{"compound": "cubic Laves phase Pt2La", "method": "isotropic Eliashberg theory in PBEsol, with spin-orbit coupling", "isotropic Eliashberg Tc with SOC [K]": 0.0}
{"compound": "cubic Pb3Th", "space_group": "Pm-3m", "method": "isotropic Eliashberg theory in PBEsol, with spin-orbit coupling", "isotropic Eliashberg Tc with SOC [K]": 2.9}
{"compound": "cubic Pb4MgLi3", "space_group": "Im-3m", "method": "isotropic Eliashberg theory in PBEsol, with spin-orbit coupling", "isotropic Eliashberg Tc with SOC [K]": 3.9}
{"compound": "hexagonal OsTc2C", "space_group": "P-6m2", "method": "isotropic Eliashberg theory in PBEsol, with spin-orbit coupling", "isotropic Eliashberg Tc with SOC [K]": 0.3}